First-principles data

(010)-oriented Ta3O7F surface (Cmmm), d_slab = 10.7 Å by r²SCAN -> γ_surf 1.30 J/m²
(110)-oriented Ga2GeS surface (I-42d), d_slab = 11.9 Å by PBEsol -> γ_surf 0.62 J/m²
(110)-oriented Fe5Ga surface (C2/m), d_slab = 10.4 Å by PBEsol -> γ_surf 2.88 J/m²
(10-10)-oriented Y2Fe3Al surface (P63/mmc), d_slab = 13.4 Å by r²SCAN+rVV10 -> γ_surf 1.45 J/m²
CaNi2O5 (Pmmn), (100) surface, 8.9 Å film by N12 (remark: doubtful: it includes the strain energy of another functional's geometry) -> γ_surf 0.54 J/m²
(100)-oriented BaAl2Ge2 surface (I4/mmm), d_slab = 4.3 Å by HSE06 (remark: doubtful: it includes the strain energy of another functional's geometry) -> γ_surf 0.90 J/m²
(100)-oriented Cs2TlVSe4 surface (I-42m), d_slab = 4.2 Å by vdW-DF2 (remark: doubtful: it includes the strain energy of another functional's geometry) -> γ_surf 0.27 J/m²
(110)-oriented CaCuBi surface (F-43m), d_slab = 9.3 Å by PBEsol -> γ_surf 0.82 J/m²
(10-10)-oriented Sc6AgTe2 surface (P-62m), d_slab = 6.7 Å by rev-vdW-DF2 (remark: doubtful: it includes the strain energy of another functional's geometry) -> γ_surf 1.06 J/m²
(100)-oriented In4AlP5 surface (I-4m2), d_slab = 4.1 Å by r²SCAN -> γ_surf 0.63 J/m²
(101)-oriented Ag2Zn2Sn surface (P4/mbm), d_slab = 10.7 Å by HSE06 (remark: doubtful: it includes the strain energy of another functional's geometry) -> γ_surf 0.54 J/m²
(11-20)-oriented SrCaAu2Ga2 surface (P-3m1), d_slab = 9.1 Å by r²SCAN+SOC (remark: doubtful: it includes the strain energy of another functional's geometry) -> γ_surf 0.96 J/m²